Simulation summary

Within r2SCAN+rVV10, the reaction Zr(NEtMe)4 → Zr(NEtMe)3* + NEtMe* (dissociative adsorption) on bare α-Al2O3(0001) (lateral cell size 1.37 nm²) is found to have a TS bond length of the new Zr-O bond of 2.37 Å, a TS bond length of the new N-Al bond of 1.84 Å and a TS bond length of the scissile Zr-N bond of 3.04 Å.